| Formula | Case | Functional | Remark | Result |
|---|---|---|---|---|
| hydroxylated m-HfO2(-111) slab with 2.3 singly coordinated and 2.3 bridge-bonded OH groups per nm² of surface | N atom (bonded to 2 C and Hf; one of 4 alike) of intact adsorbed Hf(NEt2)4, θ = 0.57 nm⁻² | PBEsol ΔSCF on r²SCAN+rVV10 geometries | its lab check passed, but had no case like this; at best metastable, as a reacted form is lower | core-level N 1s binding energy (from the vacuum level of the adsorbate-free surface, calibrated to one measured line) 402.12 eV |
| am-Al2O3 with a surface OH concentration of 7.2 per nm² | N atom (in NH; bonded to H, and to O of the surface; accepting an H bond from O) of reacted atomic N (turned into NH (with H from the slab, on O)), θ = 0.90 nm⁻² | PBEsol ΔSCF on r²SCAN+rVV10 geometries | its lab check passed, but had no case like this; one small patch, and a learned potential made the glass; the surface is metastable, as it has a lower form; other products may be lower; less sure, as electrons probably drifted into a level that the hole pulls down; about the mean of a spin-split line | core-level N 1s binding energy (from the vacuum level of the adsorbate-free surface, calibrated to one measured line) 405.15 eV |
| α-cristobalite SiO2(101) with 4.9 NH2 per nm² | surface N atom (bonded to H and Si, and to Si of the adsorbate; donating an H bond to N; level with the adsorbate-free surface's top heavy atom) beside the adsorbed product of the step N-H* + Si2Cl6 → N-Si(SiCl3)Cl2* + HCl (SiCl3 = trichlorosilyl), coverage 0.61 per nm² | PBEsol ΔSCF on r²SCAN+rVV10 geometries | its lab check passed, but had no case like this; one of several forms of this termination; the surface is metastable, as it has a lower form; the product may have lower forms | core-level N 1s binding energy (from the vacuum level of the adsorbate-free surface, calibrated to one measured line) 402.73 eV |
| (0001) face of beta-Si3N4 bearing 6.0 OH and 6.0 NH species per square nanometre | N atom (in C11H24HfN3; bonded to 2 C and Hf; N-C 1.45 Å, N-Hf 2.03 Å) of reacted HfCp(NMe2)3 (turned into C11H24HfN3 (with H from the slab, on O)), θ = 0.67 nm⁻² | r²SCAN ΔSCF on r²SCAN+rVV10 geometries | its lab check passed, but had no case like this; the surface is metastable, as it has a lower form; other products may be lower | core-level N 1s binding energy (from the vacuum level of the adsorbate-free surface, calibrated to one measured line) 402.92 eV; core-level N 1s binding-energy shift (relative to the substrate's own line) 0.10 eV; initial-state part of the N 1s shift (relative to the substrate's own line) -0.14 eV; final-state (screening) part of the N 1s shift (relative to the substrate's own line) 0.24 eV |
| clean Cu(111) surface | N atom (bonded to 2 C and Zr; N-C 1.45 Å, N-Zr 2.08 Å) of intact adsorbed Zr(NMe2)4, θ = 0.67 nm⁻² | PBEsol ΔSCF on r²SCAN+rVV10 geometries | its lab check passed, but had no case like this; the hole is probably overscreened in this small cell; a charge-transfer final state, so the main line may lie higher | core-level N 1s binding energy (from the Fermi level, calibrated to one measured line) 398.09 eV |
| bare TiN(100) | surface N atom (bonded to 5 Ti, and to C of the adsorbate; level with the adsorbate-free surface's top heavy atom) beside intact adsorbed CH2, coverage 0.86 per nm² | PBEsol ΔSCF on r²SCAN+rVV10 geometries | its lab check passed, but had no case like this | core-level N 1s binding energy (from the Fermi level, calibrated to one measured line) 398.12 eV; core-level N 1s binding-energy shift (relative to the substrate's own line) 0.69 eV |
| AlN(10-10) with 1 ML of NH2 on Al and 1 ML of H on N (1 ML = one per top-layer atom of that element) | surface N atom (bonded to 3 Al, and to Al of the adsorbate; 1.7 Å below the adsorbate-free surface's top heavy atom) beside the adsorbed product of the step N-AlEt2* + N2H4 → N-AlEt(NHNH2)* + C2H6 (earlier: AlEt3 monomer binds at N-H and loses Et as C2H6), θ = 1.08 nm⁻² | r²SCAN ΔSCF on r²SCAN+rVV10 geometries | its lab check passed, but had no case like this; the product may have lower forms | core-level N 1s binding energy (from the vacuum level of the adsorbate-free surface, calibrated to one measured line) 400.91 eV; core-level N 1s binding-energy shift (relative to the substrate's own line) 0.05 eV; initial-state part of the N 1s shift (relative to the substrate's own line) -0.01 eV; final-state (screening) part of the N 1s shift (relative to the substrate's own line) 0.06 eV |
| am-Ta2O5 with a surface OH concentration of 4.7 per nm² | N atom (in C8H19N2Ta; bonded to 2 C and Ta) of the adsorbed product of the step O-H* + O-Ta(NtBu)(NEt2)2* → (O)2Ta(NtBu)(NEt2)* + HNEt2 (earlier: Ta(NtBu)(NEt2)3 binds at O-H and loses NEt2 as HNEt2), θ = 0.79 nm⁻² | r²SCAN ΔSCF on r²SCAN+rVV10 geometries | its lab check passed, but had no case like this; one small patch, and a learned potential made the glass; the surface is metastable, as it has a lower form; the product may have lower forms | core-level N 1s binding energy (from the vacuum level of the adsorbate-free surface, calibrated to one measured line) 402.41 eV |